A Mo interstitial defect (Mo(i)) in wurtzite beryllium oxide was studied in r²SCAN, where its distance from the Mo atom to its nearest neighbour, O (charge +3) equals 1.98 Å, its distance from the Mo atom to its nearest neighbour, O (charge +2) equals 2.03 Å, its distance from the Mo atom to its nearest neighbour, O (charge +1) equals 2.06 Å, its distance from the Mo atom to its nearest neighbour, Be (charge 0) equals 2.07 Å and its distance from the Mo atom to its nearest neighbour, Be (charge -4) equals 2.01 Å.